Crystal	Space group	System	Theory	Lattice constant a [Å]	Lattice constant b [Å]	Lattice constant c [Å]	Mean distance from the doped site to its 6 nearest neighbours [Å]	Change in volume per atom [%]
Au₅Sb₃	Pmm2	P on the Sb site (P_{Sb}) (site 1 of 3), 1 in every 12 substituted	PBEsol	7.257	7.906	2.934	2.636	-1.073